Calculated properties

| formula | space group | system | functional | remark | result |
|---|---|---|---|---|---|
| SiHCl<sub>3</sub> on F-functionalized α-cristobalite SiO<sub>2</sub>(101) (4.9 F per nm²) | - | not dissociated, surface concentration 0.61E14 cm-2 | rev-vdW-DF2//r²SCAN+rVV10 | not checked against measurements | adsorption energy (negative if bound) -0.30 eV |
| otherwise clean AlAs(110) | - | reaction PH2* → PH* + H* (decomposition of an adsorbed fragment; the group's H moves to a surface Al atom that is two bonds from its site, and its P atom bonds to a surface As atom that is three or more bonds from its site) at two bonded surface atoms (Al-PH2 and As-H), 1.36 nm² cell | transition-state theory on r²SCAN+rVV10 | this method missed its lab check on barriers; a lower path may exist | common logarithm of the barrier-crossing rate coefficient in s⁻¹ at 400 °C 0.1; common logarithm of the barrier-crossing rate coefficient in s⁻¹ at 550 °C 2.3; common logarithm of the barrier-crossing rate coefficient in s⁻¹ at 700 °C 3.8 |
| the fifth transition state in the aqueous cleavage of the Si-N bond of Si(NH2)2(OH)-N(SiH3)2 (a cluster model of silicon nitride) by F⁻ with NH4⁺ | - | 3 further explicit waters, etchant at 1 mol/L, its parts already together, associative path; at this point: Si-N breaks | ωB97M-V/SMD//B3LYP-D4 | - | Wiberg bond order (WBO) of the silicon–nitrogen bond to the leaving group 0.18; central Si atomic charge (IAO) 1.82 e; leaving N atom charge (IAO) -1.15 e |
| dissociation of adsorbed CHCCHCCH into adsorbed CHCCHCC and H on Ir(100) | - | - | r²SCAN+rVV10//rev-vdW-DF2 | the same calculation in rev-vdW-DF2 missed its lab check | intrinsic activation energy of the surface step, from the adsorbed reactant 0.96 eV |
| gallium mononitride | No. 186 | Sc_Ga at an (a+c)-type threading mixed dislocation, Burgers vector b = 1/3⟨11-23⟩, ξ ∥ [0001], glide plane (1-100), most stable core structure found, defect spacing of 10.4 Å along the dislocation line | HSE06 on r²SCAN geometries | the same calculation in r2SCAN missed its lab check in Si; may not be converged with the cell's size; the clean core glided as it trapped holes | defect–dislocation binding energy at E<sub>F</sub> = E<sub>V</sub> + 1 eV, positive for attraction 1.30 eV; defect–dislocation binding energy at E<sub>F</sub> = E<sub>V</sub> + 2.79 eV, positive for attraction 1.30 eV |
| thermal ALD of W on W(110) from W((CH3)3CN)2(N(CH3)2)2, then O3, then H2 | - | doses: 10 Pa for 2 s then 100 Pa for 10 s then 100 Pa for 10 s, with 5 s purges | a mean-field microkinetic model on r²SCAN+rVV10//rev-vdW-DF2 (worse than guessing on published processes) | this model missed its lab check; the model has no sink for the precursor's carbon, so any that stays limits growth; saturation is unsure, as dense layers rebuild the surface; no growth of W, with solid WO3 favoured; that may be false, as this functional puts deposition too far uphill | net growth per cycle (GPC) of W at 100 °C 0.00 atoms/nm² |
| WSi2 | I4/mmm | P trapped at a vacancy of Si | RPBE on rescaled r²SCAN geometries | not checked against measurements | log10 of the vacancy-to-host-atom ratio at which half of the phosphorus is trapped at 100 °C -101.5; log10 of the vacancy-to-host-atom ratio at which half of the phosphorus is trapped at 400 °C -56.2; log10 of the vacancy-to-host-atom ratio at which half of the phosphorus is trapped at 800 °C -35.3 |
| Ga_Si defect near the interface of SiO<sub>2</sub> with the polar faces of Al<sub>0.25</sub>Ga<sub>0.75</sub>N | - | d = 2.3 Å into a-SiO<sub>2</sub> from the metal-polar (0001) Al<sub>0.25</sub>Ga<sub>0.75</sub>N interface (#1), 4 O nearest neighbours | HSE06 | one site in one model; involves a charge at which the stack's own anions bond to each other; not converged with the cell's size; this method missed its lab check | Fermi level position above the Al<sub>0.25</sub>Ga<sub>0.75</sub>N VBM where the stable charge state changes between +1 and -1 0.45 eV; distance below the Al<sub>0.25</sub>Ga<sub>0.75</sub>N CBM of the Fermi level at which charge states +1 and -1 have equal formation energy 3.27 eV; +1/-1 trap level above the valence band edge of amorphous SiO<sub>2</sub> 1.45 eV; E<sub>CBM</sub>(a-SiO<sub>2</sub>) − ε(+1/-1) 6.02 eV |
| α-aluminum(III) oxide | - | calcium-for-aluminum substitution (CaAl), charge +1, spin 1, about C1 symmetry, nucleus: O with 4 Al at 1.87 to 2.16 Å and 1 O at 2.14 Å, with the most spin, mean of 2 alike | DD-PBE0 on HSE06 geometries | - | ¹⁷O Fermi contact term -32.6 MHz; anisotropic ¹⁷O hyperfine coupling constant b (A∥ = a + 2b) -39.7 MHz; nuclear quadrupole coupling constant of ¹⁷O -8.42 MHz; Voronoi spin population of the atom 0.480 electrons |
| Si-Ge bond oxidation in an aqueous medium with HO<sub>2</sub>⁻ as the oxidant (SiGe represented by a Si(OH)<sub>3</sub>-Ge(SiH<sub>3</sub>)<sub>3</sub> cluster) | - | stepwise oxidative pathway, 1 M etchant, 3 added explicit waters | PBE0-D3(BJ)/SMD//B3LYP-D4 | this method missed its lab check | Gibbs free energy of the reactant complex relative to the separated reactants at 25 °C -2.8 kJ mol⁻¹; G<sub>rel</sub> of the 1st TS (forming Si–O bond, 25 °C, zero at separated reactants) 29.3 kJ mol⁻¹; Gibbs free energy at 25 °C of adduct intermediate Int1 referenced to the infinitely separated reactants 2.2 kJ mol⁻¹; Gibbs free energy of TS2 (Si–Ge bond cleavage) relative to the separated reactants at 25 °C -3.1 kJ mol⁻¹; relative free energy of the bond-cleaved second intermediate bearing a new group on its center (25 °C, sum of isolated reactants set to zero) -49.2 kJ mol⁻¹; Gibbs energy of the third transition state relative to the separated reactants (Ge-O forming and O-O breaking, 25 °C) -7.9 kJ mol⁻¹ |
| amorphous In-Ga-Zn oxide (In:Ga:Zn = 5:1:3) | - | O atom (bonded to 1 In and 2 Zn; to 1 In, 1 Ga and 2 Zn without the defect; 1.75 Å from the defect) at an O vacancy (charge +2; the missing O was bonded to 1 In, 1 Ga and 1 Zn; nearest metals Ga at 1.8 Å, Zn at 2.1 Å, In at 2.4 Å, Zn at 3.3 Å and In at 3.4 Å) | r2SCAN | such values missed their lab check; a learned potential made the glass | C_Q(¹⁷O) 4.29 MHz; asymmetry η<sub>Q</sub> of the quadrupole coupling tensor 0.61 |
| 4H-carborundum | - | defect pair of a magnesium-for-silicon substitution and a carbon vacancy (MgSi–VC), ground-state structure at each charge state q | DD-r²SCAN | not checked against measurements | lowest eigenvalue of the elastic dipole tensor in charge state +1, with the Fermi level at the VBM (positive for lattice expansion) 2.3 eV; elastic dipole P<sub>mid</sub> (intermediate eigenvalue, positive for outward expansion of the crystal), charge +1, E<sub>F</sub> = VBM 6.9 eV; maximum eigenvalue of the elastic dipole tensor P<sub>ij</sub> for q = +1 and E<sub>F</sub> = E<sub>VBM</sub> (positive = expansive) 9.5 eV |
| β-Si<sub>3</sub>N<sub>4</sub>(0001) surface with 6.0 NH<sub>2</sub> and 6.0 NH groups per nm² | - | etch step (*N)2(*NH)SiF + HF(g) → (*N)2SiF2···*NH2 (HF adding across the Si-N back bond (to *NH), with a neighbouring group of the surface as the proton's relay), 1.50 nm² surface cell | ωB97M-V//r²SCAN+rVV10 with a CCSD(T) cluster correction | r2SCAN+rVV10 missed its lab check on barriers; a higher saddle may lie on the way; other bonds change too | E(TS) − E(adsorbed state) 1.49 eV; E<sub>TS</sub> − E<sub>separated</sub> reactants 0.85 eV |
| Si3≡Si• center with its central Si replaced by Sb near the interface between HfO<sub>2</sub> and Si(001) | - | in the silicon, 0.6 Å away from interface 1 with HfO<sub>2</sub>, top (001) face | HSE06 | one site in one model; not checked against measurements | passivation reaction energy (negative if exothermic) exchanging atoms with rhombohedral Sb and Si (Fermi level at mid-gap of Si) -0.99 eV |
| the gas-phase dissociative ionization e⁻ + Cr(C2Me2)(CO)4 → Cr(CO)4⁺ + MeC≡CMe + 2 e⁻ | - | C2Me2: 2-butyne | ωB97M-V//ωB97X-D3(BJ) | not checked against measurements; far from the other functionals; a ground state's spin is unsure | thermochemical onset at 0 K 8.18 eV |
| amorphous indium gallium oxide with an atomic In:Ga ratio of 1:2 | - | O atom (neighbours Ga at 1.91 Å (which has 5 O), In at 2.14 Å (5 O), In at 2.16 Å (5 O)), quenched, defect-free, sample ID 5, 1 eV broadening applied, energy calibrant: measured ZnO peak | LAK with a full core hole on r²SCAN geometries | such values missed their lab check; a learned potential made the glass | O K-edge onset energy (σ = 0.25 Mb) 531.56 eV; center of gravity of the O K-edge absorption from 528 to 548 eV 538.19 eV; position of the 1st of 2 absorption peaks at the O K edge 533.3 eV; E<sub>peak</sub> (O K-edge XAS, 2nd of 2 peaks) 536.0 eV |
| H penetration into RuAl(110) (Al/Ru termination) | - | deeper penetration, 0–2.15 Å → 2.15–4.3 Å, of the weakest-bound H from a 10.5 nm⁻² layer (8 per cell), most stable site to most stable site, other adatoms kept on the surface, no tunneling correction | rev-vdW-DF2 + harmonic transition-state theory | not checked against measurements | log10 of the rate coefficient in 1/s at 200 °C 12.0; log10 of the rate coefficient in 1/s at 300 °C 12.2; log10 of the rate coefficient in 1/s at 400 °C 12.4 |
| TS3 for H2O-mediated Si-O bond rupture in SiF<sub>3</sub>-OSiH<sub>3</sub>, a cluster representing SiO<sub>2</sub>, in aqueous solution | - | 2 further explicit waters, in pure water, associative path; at this point: H transfer | ωB97M-V/SMD//B3LYP-D4 | - | Wiberg bond order (WBO) of the silicon–oxygen bond to the leaving group 0.46; central Si atomic charge (IAO) 2.02 e; leaving O atom charge (IAO) -0.90 e |
| zinc-blende InP | F-43m | In on P's site, net spin 3 μB at charge +1 and 2 μB at charge 0 | HSE06 + one-dimensional multiphonon theory | such values missed their lab check badly, and real capture can be far faster | direct NMP hole capture cross section, 300 K, charge state 0 2.4e-17 cm²; direct NMP hole capture cross section, 150 K, charge state 0 1.2e-18 cm²; direct NMP hole capture cross section, 450 K, charge state 0 1.3e-16 cm²; direct multiphonon hole capture coefficient at 300 K for the defect in charge state 0 3.3e-10 cm³/s; E<sub>a</sub> of the hole-capture cross-section σ<sub>p</sub>(T) around 300 K (initial charge state q = 0) 0.11 eV |
| [Ga(H<sub>2</sub>O)<sub>6</sub>]³⁺(aq) + C<sub>7</sub>H<sub>5</sub>N<sub>2</sub>⁻(aq) ⇌ [Ga(C<sub>7</sub>H<sub>6</sub>N<sub>2</sub>)(OH)(H<sub>2</sub>O)<sub>4</sub>]²⁺(aq) + H<sub>2</sub>O | - | ligand, in any protonation state: benzimidazole | ωB97M-V/SMD//B3LYP-D4 with 12 explicit outer waters | this method missed its lab check; the method's mean absolute error on like measurements is 2.5 log units | log stability constant (log₁₀ K) at 25 °C 15.2; Δ<sub>r</sub>G° at 25 °C -86.8 kJ mol⁻¹ |
| hydroxylated (-111) surface of monoclinic ZrO<sub>2</sub> with 4.5 bridging OH groups per nm² | - | surface O atom (bonded to 2 H and Zr; donating an H bond to Se; 1.0 Å above the adsorbate-free surface's top heavy atom) beside reacted H2Se (split into HSe (on Zr) and H (on O)), at a coverage of 0.75/nm² | r²SCAN on r²SCAN+rVV10 geometries | other products may be lower | ground-state QTAIM charge of O -1.34 e; q<sub>Bader</sub>(O) with the core hole (hole charge included) -0.92 e |
| amorphous gallium zinc oxide with an atomic Ga:Zn ratio of 5:1 | - | O atom (bonded to 1 Ga and 2 Zn; 2.89 Å from the defect) at an O vacancy holding two H (charge 0; as two H on metals; the missing O was bonded to 3 Ga; nearest metals Ga at 1.7 Å, Ga at 1.9 Å, Ga at 2.0 Å, Ga at 3.2 Å and Zn at 3.2 Å) | r2SCAN | such values missed their lab check; a learned potential made the glass; includes a lasting rearrangement of the glass | C_Q(¹⁷O) 4.78 MHz; asymmetry η<sub>Q</sub> of the quadrupole coupling tensor 0.81 |
| an As dangling bond (backed by two Ga and one As) near the interface of Al2O3 on As-terminated GaAs(001) | - | 1.6 Å into the GaAs from interface 2, the lower As-terminated (001) face of GaAs against Al2O3, total charge 0, reaction: As-H + H′2 → As-H′ + HH′ | r²SCAN+rVV10 | one path at one site in one model; an end point may not be fully relaxed; not checked against measurements | initial state (IS) energy with the noninteracting neutral passivated defect and H<sub>2</sub> gas molecule as the reference 0.14 eV |
| MgO | Fm-3m | Cr on Mg's site, net spin 2 μB at charge +2 and 3 μB at charge +1 | HISS | this method missed its lab check | E(+1/+2) - E<sub>VBM</sub> 0.76 eV; E<sub>CBM</sub> - E(+1/+2) 7.05 eV |
| ruthenium monosilicide | No. 221 | vanadium-for-silicon substitution | RPBE on r²SCAN geometries | not checked against measurements; the lone guest isn't fully relaxed; a moment differs between the k-meshes | defect formation energy of dissolved V, chemical potentials fixed by bulk V and bulk Si 0.53 eV |
| anatase titanium(IV) oxide | - | chromium-for-titanium substitution (CrTi), total magnetic moment 2 μB for q = 0 and 3 μB for q = -1 | HSE06 | such energies were too low in their lab check | photon energy of vertical emission on electron capture at charge 0, if radiative 0.70 eV; E<sub>abs</sub> for electron photoemission to the conduction band from q = -1 (vertical) 2.89 eV |
| Pca2₁ ZrO<sub>2</sub> with 6.25% La on cation sites, compensated by vacancies on 1.56% of O sites | - | (111) film, in-plane biaxial strain 0%, a single quasi-random Zr<sub>30</sub>La<sub>2</sub>O<sub>63</sub> configuration, best (lowest) unconstrained path found for reversing P in 32 f.u. | HSE06 on r²SCAN+rVV10 geometries | not checked against measurements | polarization reversal barrier 25.7 meV per formula unit |
| lone Pt adatom at a step of Rh(100) whose edge runs along a close-packed row | - | - | transition-state theory on RPBE with PBEsol's prefactor | the same calculation in r2SCAN+rVV10 missed its lab check on barriers | rate constant k(25 °C) per path for descent of the step by hopping 5.6e-06 s⁻¹; rate constant k(100 °C) per path for descent of the step by hopping 0.020 s⁻¹; rate constant k(250 °C) per path for descent of the step by hopping 210 s⁻¹; rate constant k(400 °C) per path for descent of the step by hopping 37000 s⁻¹ |
| first transition state in the aqueous cleavage of the Si-Si bond of SiF3-SiH3 (a cluster model of silicon) by water (helped by H3PO4) | - | 3 further explicit waters, etchant at 1 mol/L, associative path; at this point: Si-O forms and 2 H transfers | B3LYP-D4/C-PCM | - | interatomic distance r(Si-Si) for the bond to the departing group 2.344 Å; unsigned wavenumber of the imaginary mode 628 cm⁻¹; forming Si–O bond distance 1.886 Å; angle between the forming bond and the leaving-group bond 90 ° |
| amorphous gallium zinc oxide with an atomic Ga:Zn ratio of 1:1 | - | O atom (neighbours Ga at 1.86 Å (which has 4 O), Ga at 1.90 Å (4 O), Ga at 1.90 Å (4 O)), quenched, defect-free, sample ID 3, 1 eV broadening applied, energy calibrant: measured ZnO peak | r²SCAN with half a core hole | such values missed their lab check; a learned potential made the glass | O K-edge onset energy (σ = 0.25 Mb) 533.08 eV; center of gravity of the O K-edge absorption from 528 to 548 eV 539.18 eV; position of the 1st of 2 absorption peaks at the O K edge 535.4 eV; E<sub>peak</sub> (O K-edge XAS, 2nd of 2 peaks) 538.6 eV |
| thermal ALD of Cu on Cu(111) from Cu(P(CH3)3)(acac), then H2O2 | - | doses: 10 Pa for 2 s then 100 Pa for 10 s, with 5 s purges, acac: acetylacetonate | a mean-field microkinetic model on r²SCAN+rVV10//rev-vdW-DF2 (worse than guessing on published processes) | this model missed its lab check; the model has no sink for the precursor's carbon, so any that stays limits growth; saturation is unsure, as dense layers rebuild the surface; unlimited, CVD-like growth from an endless supply of gas, with solid C favoured | net growth per cycle (GPC) of Cu at 100 °C 0.73 atoms/nm²; net growth per cycle (GPC) of Cu at 300 °C 85 atoms/nm²; net growth per cycle (GPC) of Cu at 400 °C 230 atoms/nm² |
| h-boron nitride | - | defect pair of a carbon-for-boron substitution and a boron vacancy (CB–VB), at the measured lattice, charge -1, spin 1/2, about Cs symmetry, nucleus: B with 3 N at 1.39 to 1.47 Å, 1.39 Å from the atom with the most spin | PBEsol on HSE06 geometries | - | ¹¹B Fermi contact term A<sub>iso</sub> -3.71 MHz; dipolar hyperfine coupling T of ¹¹B (A∥ = a<sub>iso</sub> + 2T) 3.30 MHz; ¹¹B nuclear quadrupole coupling eQV_zz/h 3.37 MHz; Voronoi spin population of the atom 0.001 electrons |